First-principles data

* Hf3O8Sn (P3m1), -2% biaxial strain in the (10-10) plane: PBEsol electron effective mass 1.15 m_e
* CoCu (Cmmm): PBE mean atomic volume 11.5 Å³/atom
* hexagonal BN, +0.8% uniaxial strain along [1-100]: r²SCAN (remark: doubtful) mh* (harmonic average over directions) 0.984 m_e
* delafossite AlAuO2 (R-3m), started as R-3m: MACE-MPA-0 (machine-learned potential) formation energy -2.00 eV/atom
* HfO8TiZr2 (I-42m), +0.75% uniaxial strain along [001]: PBE mh* (harmonic average over directions) 1.683 m_e, E(ε) − E(0) 0.418 meV per atom, uniaxial stress (+ tensile, − compressive) 1.867 GPa
* O6SnSr2Ti (Fm-3m), -1% biaxial strain in the (001) plane: rigid-ion Morse (force field) mean atomic volume 12.6 Å³/atom
* wurtzite AlP (P6_3mc): HSE06+D3(BJ) calculated bandgap energy 2.68 eV [observed: AlP (phase not stated): band gap = 2.45 eV (approximate)]
* AsOsPPb (P3m1): PBE min. optical phonon freq. at Γ (imag. as negative) 35.38 1/cm
* CMg3O (Cmme), at 8 GPa: PBE distance from O to its farthest first-shell neighbor 2.296 angstrom, dilatation ΔV/V -8.708 %
* CoGeSc (Pnma): PBE mean atomic volume 15.5 Å³/atom
* HfO8Zr3 (Amm2), +2.25% uniaxial strain along [010]: mBJ calculated bandgap energy 5.01 eV
* Ta2Zr (I4/mmm), -3% uniaxial strain along [001]: PET-MAD-S 1.6 (machine-learned potential) E(ε) − E(0) 3.108 meV per atom, uniaxial stress (+ tensile, − compressive) -1.749 GPa